{"compound": "SnGe₂I₆", "space_group": "Fdd2, #43", "method": "r2SCAN+rVV10", "heat of formation [eV per atom]": -0.36}
{"compound": "Sr₄MgTe₅", "space_group": "R-3m, #166", "method": "r2SCAN+rVV10", "heat of formation [eV per atom]": -1.80}
{"compound": "CaLa₂ZrO₆", "space_group": "P2₁/c, #14", "method": "r2SCAN", "heat of formation [eV per atom]": -3.66}
{"compound": "Cr₃Ru₂InGe", "space_group": "P4/nmm, #129", "method": "r2SCAN", "heat of formation [eV per atom]": 0.00}
{"compound": "Y₁₁BeW₁₂O₄₈", "space_group": "P1, #1", "method": "r2SCAN+U", "heat of formation [eV per atom]": -2.86}
{"compound": "Li2LaGaO4", "space_group": "I-42m", "method": "r2SCAN0", "heat of formation [eV per atom]": -2.68}
{"compound": "NaMnAlO₄", "space_group": "Pmmn, #59", "method": "r2SCAN", "heat of formation [eV per atom]": -2.52}
{"compound": "Tl₂GeO₃", "space_group": "Pnma, #62", "method": "r2SCAN", "heat of formation [eV per atom]": -1.32}
{"compound": "GeAs", "space_group": "C2/m, #12", "method": "r2SCAN", "heat of formation [eV per atom]": -0.05}
{"compound": "CrNb10VAsTe15", "space_group": "Pm", "method": "r2SCAN", "heat of formation [eV per atom]": -0.54}
{"compound": "Ba₃(O₂)₄", "space_group": "P2₁/m, #11", "method": "r2SCAN", "heat of formation [eV per atom]": -1.67}
{"compound": "AgCd₂InS₄", "space_group": "P2/m, #10", "method": "HSE06+D3", "heat of formation [eV per atom]": -0.56}
{"compound": "Li₂WO₄·H₂O", "space_group": "P2₁, #4", "method": "r2SCAN", "heat of formation [eV per atom]": -2.00}
{"compound": "Ca8In2O11", "space_group": "C2/m", "method": "r2SCAN", "heat of formation [eV per atom]": -2.88}
{"compound": "skutterudite-type FeAs₃", "method": "r2SCAN", "heat of formation [eV per atom]": -0.08}
{"compound": "HfNbMoN₃", "space_group": "R3, #146", "method": "r2SCAN", "heat of formation [eV per atom]": -1.24}